Simulation summary

At the DD-PBE0 on HSE06 geometries level, an O self-interstitial in sapphire (Al2O3) (spin-1 center in the +2 charge state, symmetry close to C1) (remark: a lower, rearranged state exists; the ground state is unsure) shows a spin population summed over all Al atoms of -0.02 electrons and a spin population summed over all O atoms of 2.02 electrons.